Within ωB97M-V/SMD//B3LYP-D4 with no outer waters, [WO(C$_4$H$_4$O$_6$)(OH)$_2$(H$_2$O)] in water (distorted octahedral, singlet, ligand bound by 1 alcohol O and 1 carboxyl O, protonated at alcohol O and carboxyl O; ligand, in any protonation state: L-tartrate) is found to have a Wiberg bond order from W to the ligand's alcohol O of 0.77, a W–O(carboxyl) Wiberg bond index of 0.51, a Wiberg index of the tungsten–oxo bond of 1.81, a lowest W–OH WBI of 0.90, a max Wiberg BO for W–hydroxo bonds of 0.92 and a W–OH2 Wiberg bond index of 0.20.